Simulation summary

When MoOCl4* dissociation into MoCl4* and O* on the Si-terminated (112) surface of tetragonal MoSi2 with 6.5 preadsorbed Cl atoms per nm² (supercell area of 1.24 nm²) is calculated with optB88-vdW//rev-vdW-DF2 (remark: the same calculation in rev-vdW-DF2 missed its lab check on clean surfaces' barriers; the surface itself rearranges; the layer rearranges into a higher form than its reference, and a lower one may exist; an adsorbed state may be short-lived; may include a further rebuilding of the surface; the barrier may be far too high, as the top wasn't joined to the reactant; no saddle, as the path falls straight to the products), the E_max(proposed path) − E(adsorbed reactant) is 0.61 eV.
We ran LAK on r2SCAN geometries on an O atom (bonded to 1 In and 3 Zn at 1.96 to 2.25 Å) in indium zinc oxide (amorphous, 1 In per 5 Zn) (pristine structure from quench run 4) (remark: such values missed their lab check; a learned potential made the glass) and found that its ¹⁷O quadrupolar coupling constant C_Q is -1.70 MHz.
We ran DD-r2SCAN on a La substitutional on Al next to an O self-interstitial in alpha-aluminum(III) oxide (ground-state configuration in each charge state) (remark: the supercell may bias an open shell's anisotropy; not checked against measurements) and found that its dE_f/dε_∥ ((001) biaxial strain, tension positive, charge state +1, EF = E_VBM) is -814 meV/%, its rate of change of the formation energy with uniaxial-stress tensile strain along [100], q = +1, Fermi energy at the valence band edge, lowest value over orientations is -329 meV/% and its maximum strain derivative of the defect formation energy over orientations, uniaxial tension along [100], charge state +1, Fermi level at the VBM is -229 meV/%.
We ran r2SCAN-D4/SMD//B3LYP-D4 on the Ga-N hydrolysis step in acidic wet etching of GaN (modeled by the Ga(OH)F(H2O)-NHGa(OH)2(H2O) cluster) with aqueous H3O⁺ (explicit solvation by 3 extra waters, 1 molar etchant, hydrolytic mechanism) (remark: this method missed its lab check; the change with temperature is unreliable; the metal has fewer neighbors than in many solids, so may react far more easily than its film; the metal may hold too few waters; ωB97M-V's barriers on metals are below measured ones; forms with a further bridge, which can be much lower, were left out) and found that its per-bond log10 TST rate (rate in s⁻¹) for 1 M etchant at T = 80 °C is 2.2 and its per-bond log10 TST rate (rate in s⁻¹) for 1 M etchant at T = 160 °C is 4.3.
We ran r2SCAN+rVV10 on CF2 on fluorinated bixbyite Y2O3(111) (9.3 F/nm²) (adsorbed without dissociation, 0.52/nm²) (remark: one of several forms of this termination; at best metastable, as a reacted form is lower in r2SCAN+rVV10) and found that its net Bader charge of the adsorbate is -0.18 e and its VL shift upon adsorption is 0.45 eV.
We ran transition-state theory on PBEsol on a single Ru adatom on Cu(100) with Co in a quarter of its top layer (remark: not checked against measurements; a lower route may have been missed; the added element's arrangement is assumed; the prefactor is assumed, and may be tenfold off) and found that its exchange rate per path with a surface atom at 25 °C is 360 s⁻¹, its exchange rate per path with a surface atom at 100 °C is 38000 s⁻¹, its exchange rate per path with a surface atom at 250 °C is 7.7e+06 s⁻¹ and its exchange rate per path with a surface atom at 400 °C is 1.5e+08 s⁻¹.
We ran r2SCAN+rVV10 on a top Hf atom (originally bonded to 6 F; already out on the surface, 6.3 Å from its lattice site) carrying 1 dmae (the surface has 1 F fewer; dmae = 2-dimethylaminoethoxide) on fluorinated (-111)-oriented slab of monoclinic HfO2 with 18.3 × 10¹⁴ fluorine atoms per cm² (rebuilt surface, 1.31 nm² simulation cell) (remark: the surface has many rebuilt forms, and lower ones may exist; the surface is metastable, as it has a lower form) and found that its net Bader charge on the Hf atom is 2.77 e, its total net charge on the ligands (Bader) is -0.48 e, its Hf atom outward displacement is -1.17 angstrom, its minimum bond length of the Hf atom to the surface is 2.08 angstrom and its Nb(Hf–surface), remaining is 3.
When the band of the antisymmetric Ti-Cl stretch of Cl bonded to Rh and Ti (one mode per cell) at the reacting site after the step TiCl3* → TiCl2* + Cl* (earlier: TiCl4 dissociates at its bond to Cl) on bare Rh(111) surface (1.0 nm² surface cell) is calculated with DFT (PBEsol) (remark: not checked against measurements; the product may have lower forms), the IR intensity per cell with the field normal to the surface is 0.0 km/mol.
When a P substitutional on Si next to an Y substitutional on Hf in HfSiO4 (hafnium(IV) silicate) [I41/amd] (charge +1, spin 1/2, about Cs symmetry, nucleus: Y with 8 O at 2.19 to 2.48 Å, part of the defect, 2.48 Å from the atom with the most spin) is calculated with PBEsol on HSE06 geometries, the site spin magnetisation (Voronoi-cell integration) is -0.003 electrons.
We ran DD-RSH-CAM on vanadium (V, which isn't a vacancy) on Pb's site in Pb2ZrTiO6 [R3m] (on the 3a site with 9 O neighbours at a mean 2.77 Å) (remark: a charge may not be stable; this method missed its lab check on levels) and found that its ZPL position for hole capture by a center of charge 0 is 2.57 eV, its E_rel (h⁺ capture at q = 0) is 1.30 eV, its average phonon energy for hole capture in charge state 0 is 61 meV, its classical barrier height Eb for nonradiative h⁺ capture at q = 0 is 0.31 eV, its PL band maximum ħω_max for radiative capture of a VBM hole in charge state 0 is 1.27 eV and its full width at half maximum of the emission band at 300 K for hole capture at charge 0 is 0.73 eV.
We ran HSE06-D3(BJ)//r2SCAN+rVV10 on the reaction I* + H* → HI(g) (recombinative desorption) at neighbouring atoms of two dimers in one row (Ge-I and Sn-H) on clean Ge(001)-(2×1) apart from the reaction site (2.56 nm² supercell) (remark: not checked against measurements) and found that its reaction energy with products at infinite separation is 1.77 eV.
We ran hybrid DFT (HSE06) on wurtzite Al0.67Sc0.33N with 8.33% of the anions replaced by As (0 GPa, Al32Sc16N44As4 quasirandom supercell, single configuration, one polar domain) (remark: not checked against measurements) and found that its C11 is 286 GPa, its C12 is 138 GPa, its C13 is 110 GPa, its C33 is 250 GPa and its C44 is 87 GPa.